- the gas-phase dissociation RuF2(OH) → RuF2 + OH: B2GP-PLYP-D3(BJ)//ωB97X-D3(BJ) (remark: not checked against measurements) bond dissociation energy at 0 K 2.40 eV
- HfO2(001) (monoclinic phase, bare surface), etch step *HfF + HF(g) → *HfF-F + H (on 1 O) (HF splitting its H-F bond; once the site has reacted with 1 HF), 1.06 nm^2 surface supercell: r2SCAN+rVV10 (remark: not checked against measurements; no saddle was found; the barrier from the intact adsorbed state is unknown; the surface is metastable, as it has a lower form) E_TS − E_IS 0.00 eV
- the gas-phase reaction AlMe2Et → AlHMe2 + C2H4: CCSD(T)//PBE0-D3(BJ) (remark: the same calculation in ωB97M-V missed its lab check) ΔH‡ (298 K), one step 131.8 kJ/mol
- Al1 N1 (P6_3mc, no. 186), (0001) intrinsic stacking fault with ...ABABCACA... stacking, ε_∥ = −2% (biaxial, in-plane, tension positive): LDA on r2SCAN geometries (remark: not checked against measurements) fault energy per unit area 144 mJ/m²
- one Y atom on free-standing monolayer 1H-MoS2 with one S vacancy in the upper face: HSE06+rVV10 on r2SCAN+rVV10 geometries (remark: not checked against measurements) E_b(top→bottom) through the sheet, referenced to the landing site 6.57 eV, penetration barrier from below, relative to the landing site 4.20 eV
- the gas-phase reaction In(NH2)(NMe2)2 → In(NMe2)2 + NH2: r2SCAN-D4//PBE0-D3(BJ) (remark: not checked against measurements) DH_298 (bond dissociation enthalpy) 249.0 kJ/mol
- Σ19 (116)[1-10] symmetric tilt grain boundary in rock-salt TiN: r²SCAN (remark: not checked against measurements) work of separation of the interface 1.72 J/m^2
- amorphous InGaZnO4 (cooled at 270 K/ps), O atom (of a hydroxyl; neighbours Ga at 1.89 Å (which has 4 O), Zn at 2.00 Å (4 O), In at 2.48 Å (6 O); H at 1.017 Å; 1.02 Å from the defect) at interstitial H (charge +1; as a hydroxyl; nearest metals Zn at 2.4 Å, In at 2.6 Å, Ga at 2.6 Å, In at 2.8 Å and In at 2.9 Å): r²SCAN (remark: such values missed their lab check; a learned potential made the glass) ¹⁷O quadrupolar coupling constant C_Q -4.30 MHz, EFG asymmetry parameter η 0.76
- gas-phase dissociative ionization e⁻ + TiEtCl3 → TiCl3 + C2H5⁺ + 2 e⁻: r2SCAN-D4//ωB97X-D3(BJ) (remark: not checked against measurements) minimum energy thermochemically required for the reaction at 0 K 10.45 eV
- AlMe2(OiPr) adsorbed on amorphous SiO2 with 4.1 Si-CH3 per nm², coverage 0.69 per nm², intact: r2SCAN+rVV10 (remark: one small patch, and a learned potential made the glass) E_def(surface) 2.77 eV, E(adsorbate in adsorbed geometry) − E(relaxed free adsorbate) 0.91 eV, adsorbate-slab interaction energy, excluding deformation energies -5.04 eV, nonlocal dispersion contribution to the adsorption energy -0.74 eV
- Rh (Fm-3m), S on Rh's site at the top of the slip by 1/6[11-2] on (111): RPBE on r2SCAN geometries (remark: not checked against measurements; a lower structure may be missing) segregation energy at the site closest to the fault plane (negative = bound) -0.328 eV
- hydroxylated α-Al2O3(0001), with 15.3 bridging OH per nm², reaction O-H* + O-WCl4* → (O)2WCl3* + HCl (later ligand exchange; following O-H* + WCl5 → O-WCl4* + HCl; the grafted W is bonded to one O of the surface), 1.37 nm² cell: transition-state theory on HSE06-D3(BJ)//r2SCAN+rVV10 (remark: r2SCAN+rVV10 missed its lab check on barriers) log10 of the rate coefficient for crossing the barrier, in s⁻¹, at 100 °C 4.4, log10 of the rate coefficient for crossing the barrier, in s⁻¹, at 200 °C 6.1, log10 of the rate coefficient for crossing the barrier, in s⁻¹, at 300 °C 7.2, log10 of the rate coefficient for crossing the barrier, in s⁻¹, at 400 °C 8.0
- an O vacancy in amorphous In-Ga-Zn oxide (In:Ga:Zn = 1:1:4), 24 sampled sites that can trap electrons, Fermi level at the conduction band minimum: HSE (remark: a learned potential made the glass; not checked against measurements) share of sites most stable in charge state 0 54 %, share of sites most stable in charge state +2 46 %
- rhombohedral InGaZnO4 (R3m) with Al substituting for 11.1% of the In (1.4×10²¹ dopants per cm³), Ga and Zn each in their own layers, periodic dopant array in the neutral charge state, lattice constrained to that of the undoped crystal (r2SCAN): r²SCAN (remark: not checked against measurements) average linear lattice strain if the cell were allowed to relax -0.501 %, fractional change in the c lattice constant if the supercell were relaxed -0.143 %, basal-plane strain upon cell relaxation -0.680 %, fractional lattice constant change divided by dopant number density -3.68 Å3, calculated energy gap change attributable purely to doping-induced lattice strain 0.049 eV
- H-transfer step from adsorbed CH2C(CH)N to the Mo(111) surface, CH2C(CH)N* → CHC(CH)N* + H*: harmonic transition-state theory on optB88-vdW//rev-vdW-DF2 (remark: the same calculation in rev-vdW-DF2 missed its lab check on barriers) lg(k_fwd/s⁻¹) at 200 °C 4.4, lg(k_fwd/s⁻¹) at 300 °C 5.9, lg(k_fwd/s⁻¹) at 400 °C 7.0, log10 of the reverse reaction rate per site in s⁻¹ at unit coverages and 300 °C 3.4
- H-transfer step from adsorbed IrHCl2 to the Ir(111) surface, IrHCl2* → IrCl2* + H*: harmonic transition-state theory on rev-vdW-DF2 (remark: this method missed its lab check on barriers) lg(k_fwd/s⁻¹) at 200 °C 9.3, lg(k_fwd/s⁻¹) at 300 °C 10.0, lg(k_fwd/s⁻¹) at 400 °C 10.5
- gaseous SrI2, name: strontium diiodide: binary-encounter-Bethe (BEB) theory on Hartree-Fock orbitals with an ωB97M-V threshold (remark: not checked against measurements) maximum total EI cross section 15.8 Å², electron energy at which the ionization cross section peaks 46 eV
- the reaction Rh(CH3C(CH2)CH3)Cl2* → RhCl2* + CH3C(CH2)CH3* on Al/Rh-terminated RhAl(110): RPBE//rev-vdW-DF2 (remark: this method puts whole depositions too far uphill) ΔE_rxn (species adsorbed separately) -0.18 eV
- aqueous cleavage of the Si-O bond of Si-OH at a corner of the cage Si4O6, whose other corners bear H (a cluster model of SiO2) by H3PO4, 1 M etchant, 3 more waters treated explicitly, associative channel: r2SCAN-D4/SMD//B3LYP-D4 (remark: this method missed its lab check) overall free-energy barrier ΔG‡ (25 °C, largest climb from the reactants or any earlier minimum) 48.0 kJ/mol, log10 of the reaction rate per bond in 1/s from the Eyring equation at 25 °C with 1 M etchant 4.4
- hexagonal wurtzite Al0.67Sc0.33N with a cation-site Be fraction of 8.33% and an anion-site O fraction of 8.33%, relaxed lattice parameters and positions (zero stress), one Al28Sc16Be4N44O4 SQS, no configurational averaging: r²SCAN basal-plane static dielectric constant at fixed strain 9.41, static relative permittivity ε_r along c at constant strain 14.20
- HfF4(100), ligand transfer F* + AlCl(CH3)2 → CH3* + AlFCl(CH3), which hands CH3 to a top Hf atom (originally bonded to 6 F), 1.52 nm^2 surface supercell: r2SCAN+rVV10 (remark: this method missed its lab check on barriers; a higher saddle may lie on the way; a lower path may exist; the barrier may be largely the molecule's release from another site) forward activation barrier starting from the adsorbed reactant 1.25 eV, energy of the TS referenced to the separated reactants -0.61 eV, reverse activation barrier relative to the adsorbed products 0.97 eV, overall barrier including desorption (largest rise from any state to a later one) 2.19 eV
- Pca2_1 ZrO2 (100) slab in vacuum (2 cation layers), polar c axis, optimized in-plane lattice constants, as-cut surface areas used, unpassivated: PBEsol on r2SCAN+rVV10 geometries (remark: not checked against measurements) energy of the uncleaved crystal above the bulk monoclinic phase (space group P21/c) 52.3 meV per cation
- the gas-phase dissociation CF2ICF2I⁺ (rearranged) → CF2I⁺ + CF2I, parent molecule: tetrafluoro-1,2-diiodoethane: ωB97M-V//ωB97X-D3(BJ) (remark: not checked against measurements) dissociation energy D_0 2.18 eV
- the aqueous cleavage of the Si-O bond of Si(CH3)(OH)2-OH (a cluster model of a low-k organosilicate) by F⁻, 3 further explicit waters, etchant at 1 mol/L, associative path: r2SCAN-D4/SMD//B3LYP-D4 (remark: this method missed its lab check) free energy of the pre-reaction complex with respect to the isolated reactants at 25 °C -1.5 kJ/mol, free energy of the Si–F bond-forming transition state TS1 relative to the isolated reactants at 25 °C 56.0 kJ/mol, relative Gibbs energy of the intermediate adduct (25 °C, separated reactants taken as zero) 41.4 kJ/mol, free-energy change from the separated reactants to the second transition state (Si–O bond scission accompanied by hydrogen transfer) at 25 °C 74.4 kJ/mol, Gibbs free energy change from the separated reactants to the product complex at 25 °C 21.2 kJ/mol